DFT results

r2SCAN meta-GGA predicts that Zr6Zn23B (space group Fm-3m) has a rigidity modulus of 64.1 GPa, a modulus of elasticity in tension of 162 GPa, a Poisson ratio (ν) of 0.27, a density of 7.57 g/cc, a modulus of hydrostatic compression of 116 GPa and a universal anisotropy index A^U of 0.54.
r2SCAN meta-GGA gives ordered Hf₀.₅Zr₁.₅C (space group P3̄m1, No. 164) a single-crystal elastic constant C11 of 290 GPa, a single-crystal elastic constant C12 of 51.5 GPa, a single-crystal elastic constant C13 of 52.4 GPa, a single-crystal elastic constant C33 of 231 GPa, a single-crystal elastic constant C44 of 19.0 GPa and a single-crystal elastic constant C14 of 16.2 GPa.
r²SCAN+U+rVV10 gives InCrVCl₆ (space group P312, No. 149) an energy above the ground-state hull of 43 meV per atom and a density of 3.04 g/cc.
r2SCAN meta-GGA gives ordered V₃W₀.₅Mo₀.₅ (space group Amm2, No. 38) a bulk modulus of 191 GPa.